DFT results

Q: What does DFT-LDA give for a cubic NaPtInPb(110) slab (F-43m) (9.7 Å thick)?
A: The calculated band gap is 0.00 eV.

Q: What does DFT (PBEsol) give for Cu substituting for Au (next to 6 Ga and 3 Mg) in MgAuGa (P31m) (1 in 9)?
A: The substitution energy is 0.66 eV.